First-principles data

Tl2H2I3Br (Fmm2, no. 42) by HSE06 -> frequency of the lowest Γ-point optical mode (negative values denote imaginary frequencies) 11.97 cm^-1
Zr2TaNbO8F2 (P2), +2.25% biaxial strain in the (001) plane by DD-RSH-CAM -> calculated electronic band gap 6.25 eV
CrB3 (R-3m, no. 166) by LDA -> enthalpy of formation -0.30 eV/atom
ZrLa2N3 (P-3m1, no. 164) by PBEsol -> ρ(300 K) 22.8 μΩ-cm
TaNbP2 (Pmm2), -1.5% biaxial strain in the (010) plane by PBEsol -> frequency of the lowest Γ-point optical mode (negative values denote imaginary frequencies) 83.56 cm^-1
Mn3Ir3CrV (P-6m2, no. 187), +2% uniaxial strain along [11-20] by HSE06 -> calculated electronic band gap 0.00 eV
CuRbCs4O2Te (P4/mmm, no. 123) by HSE06 -> frequency of the lowest Γ-point optical mode (negative values denote imaginary frequencies) 29.86 cm^-1
BaLu2O3 (P-3m1) by HSE06 -> enthalpy of formation -2.74 eV/atom
YRu (Pm-3m) by HSEsol+SOC (remark: without LO-TO splitting) -> maximum zone-center phonon frequency (no LO-TO splitting) 173 cm^-1
Bi2RuLiO6 (R3, no. 146) by HISS (remark: not the ground state) -> atomic volume 12.5 Å³ per atom
K3BrCl2F6 (C2/m, no. 12) by r2SCAN -> atomic volume 23.2 Å³ per atom
B2 MnZn, on the lattice of TaMn by AM05 -> DOS within ~0.2 eV of E_F 0.716 states/eV per atom, average electron speed at the Fermi level 3.145 10⁵ m/s, spin polarization near the Fermi level -16.41 %, maximum site-projected spin moment 3.067 μ_B; vs measured: unstrained Mn0.50Zn0.50 (alloy, β1, CsCl type, Pm-3m): ordered moment = 3.4 μB (for Mn, canted, total Mn moment, neutron diffraction)
BaO2 (Cmcm, no. 63), -3.6% uniaxial strain along [010], other dimensions held by B3LYP (remark: doubtful: the k-points may have missed a band edge, or a crossing of bands) -> calculated electronic band gap 4.62 eV
As3PTe6 (Pm, no. 6) by r2SCAN (remark: doubtful: it includes the strain energy of another functional's geometry) -> enthalpy of formation 0.07 eV/atom
InNiRuSc (F-43m, no. 216) by optPBE-vdW (remark: without LO-TO splitting) -> maximum zone-center phonon frequency (no LO-TO splitting) 225 cm^-1
CuNb2CS2 (P3m1, no. 156), at 2.5 GPa by r2SCAN -> DOS within ~0.2 eV of E_F 0.246 states/eV per atom
Ta2SiGe (Amm2, no. 38) by PET-OMAD-S (machine-learned potential) (remark: without LO-TO splitting) -> maximum zone-center phonon frequency (no LO-TO splitting) 372 cm^-1
SrLi2I4 (C2/m, no. 12), on the lattice of Li2CaI4 by HSE06 (remark: without LO-TO splitting) -> maximum zone-center phonon frequency (no LO-TO splitting) 325 cm^-1
NbW4Ta (Cmm2, no. 35) by PBEsol+DMFT -> calculated electronic band gap 0.00 eV
Cu2GeS2Se (Imm2, no. 44) by PBEsol -> bulk modulus B 81 GPa
Mg2Bi2AsP (C2) by SCAN+rVV10 -> calculated electronic band gap 0.44 eV
CoMn3 (P6_3/mmc, no. 194) by SevenNet-0 (machine-learned potential) (remark: without LO-TO splitting) -> maximum zone-center phonon frequency (no LO-TO splitting) 306 cm^-1
HgZn2TeSe2 (Imm2) by Stillinger-Weber (force field) -> atomic volume 26.2 Å³ per atom
Sn2SiGe5 (Cm, no. 8), +1% biaxial strain in the (001) plane by r2SCAN -> atomic volume 25.6 Å³ per atom